DFT-r2SCAN predicts that Ti$_3$Mo intermetallic [#71] has a bulk modulus of 135 GPa.

DFT-r2SCAN gives YAgO$_2$ (yttrium silver oxide) [#194] a bulk modulus of 116 GPa.

DFT-r2SCAN gives HfZrPd$_6$ intermetallic [#166] a bulk modulus of 191 GPa.

DFT-r2SCAN gives Nb$_4$ZnSi$_7$ (niobium zinc silicide) [#5] a bulk modulus of 175 GPa.

r2SCAN+rVV10 predicts that chalcopyrite SnMgSb$_2$ has a bulk modulus of 42 GPa.

r2SCAN+U gives Zn$_7$Fe$_2$O$_{10}$ (zinc iron oxide) [#160] a bulk modulus of 162 GPa.

r2SCAN+U+rVV10 gives Ni$_2$Fe$_{10}$O$_{21}$Se$_2$ [#155] a bulk modulus of 94 GPa.

DFT-r2SCAN predicts that CrMnFeC (chromium manganese iron carbide) [#33] has a bulk modulus of 152 GPa.

r2SCAN+U gives Fe$_4$Ti$_3$O$_{12}$ (iron titanium oxide) [#12] a bulk modulus of 176 GPa.

DFT-r2SCAN predicts that FePd2 [I4/mmm] has a bulk modulus of 178 GPa.

r2SCAN+rVV10 gives Y$_5$Bi$_3$ intermetallic [#193] a bulk modulus of 64 GPa.

r2SCAN+rVV10 gives Ba2CaPb2Sn4 [C2/m] a bulk modulus of 38 GPa.